First-principles data

Calculations on Si3O5Br2 in #82 with DFT (r2SCAN) yield a mass density of 2.06 g/cm³, an energy above the lowest-energy combination of other phases of 50 meV atom⁻¹ and a crystal binding energy relative to isolated atoms of 5.53 eV per atom.

Calculations on barium hydride iodide (BaHI) in #129 with DFT (r2SCAN) yield a mass density of 5.01 g/cm³, an energy above the lowest-energy combination of other phases of -45 meV atom⁻¹ and a crystal binding energy relative to isolated atoms of 3.32 eV per atom. Measurements on it find a density of 4.8 g/cm³ (PbClF type, 298 K).

With r2SCAN+rVV10, we obtain for YTlO2Br2 in #71 a mass density of 5.41 g/cm³ and a crystal binding energy relative to isolated atoms of 4.48 eV per atom.

With r2SCAN+rVV10, we obtain for SnPbO4 in #13 a mass density of 8.53 g/cm³, an energy above the lowest-energy combination of other phases of 13 meV atom⁻¹ and a crystal binding energy relative to isolated atoms of 4.47 eV per atom.

With DFT (r2SCAN), we obtain for Gd2Ni2Al in Immm a mass density of 8.00 g/cm³, an energy above the lowest-energy combination of other phases of -11 meV atom⁻¹, a crystal binding energy relative to isolated atoms of 4.65 eV per atom and an electronic density of states at the Fermi level N(EF) of 0.77 per eV per atom.

Calculations on InNi2Th2 in #127 with DFT (r2SCAN) yield a mass density of 10.71 g/cm³, an energy above the lowest-energy combination of other phases of -60 meV atom⁻¹, a crystal binding energy relative to isolated atoms of 5.25 eV per atom and an electronic density of states at the Fermi level N(EF) of 0.73 per eV per atom.

Calculations on Ba(BrO3)2 in Fdd2 with DFT (r2SCAN) yield a mass density of 4.00 g/cm³, an energy above the lowest-energy combination of other phases of 131 meV atom⁻¹ and a crystal binding energy relative to isolated atoms of 3.15 eV per atom.

Calculations on BaInSiH in P3m1 with r2SCAN+rVV10 yield a mass density of 5.07 g/cm³, an energy above the lowest-energy combination of other phases of 8 meV atom⁻¹ and a crystal binding energy relative to isolated atoms of 3.50 eV per atom.

Calculations on magnesium selenate (MgSeO4) in #88 with DFT (r2SCAN) yield a mass density of 4.34 g/cm³ and a crystal binding energy relative to isolated atoms of 4.07 eV per atom.

With DFT (r2SCAN), we obtain for Cs5GdO4 in P21 a mass density of 5.13 g/cm³, an energy above the lowest-energy combination of other phases of 6 meV atom⁻¹ and a crystal binding energy relative to isolated atoms of 3.67 eV per atom.

With DFT (PBE), we obtain for B2 rhodium aluminide a mass density of 7.98 g/cm³, an energy above the lowest-energy combination of other phases of -340 meV atom⁻¹, a crystal binding energy relative to isolated atoms of 5.66 eV per atom and an electronic density of states at the Fermi level N(EF) of 0.25 per eV per atom. Measurements on it find a density of 8.1 g/cm³ (X-ray).

Calculations on aluminum tetraoxycarbide (Al4CO4) in #36 with DFT (r2SCAN) yield a mass density of 2.74 g/cm³, an energy above the lowest-energy combination of other phases of -2 meV atom⁻¹ and a crystal binding energy relative to isolated atoms of 6.22 eV per atom.